DFT results

ZnFeGe2O6 (P21/c) by r2SCAN+U -> nearest neighbours (Ge–O) 1.72 Å, nearest neighbours (Zn–O) 1.95 Å, nearest neighbours (Fe–O) 2.06 Å
C16H24MgN2O8 (P-1) by r2SCAN+rVV10 -> mean Bader charge (N) -1.32 e, mean Bader charge (H) 0.15 e, mean Bader charge (Mg) 1.77 e, mean Bader charge (C) 0.47 e, mean Bader charge (O) -1.27 e
ordered Ta0.75Nb0.25Mn2 (P3m1) by DFT-r2SCAN -> electrons per atom (filled shells, Ta 5d) 4.1, band centre from the Fermi level (filled shells, Ta 5d) -2.17 eV, electrons per atom (filled shells, Nb 4d) 4.4, band centre from the Fermi level (filled shells, Nb 4d) -2.09 eV, electrons per atom (filled shells, Mn 3d) 5.7, band centre from the Fermi level (filled shells, Mn 3d) -2.82 eV
Ca7SeCl12 (R-3) by r2SCAN+rVV10 -> hole mass (in the ab plane) 3.6 m_e, hole mass (along c) 9.7 m_e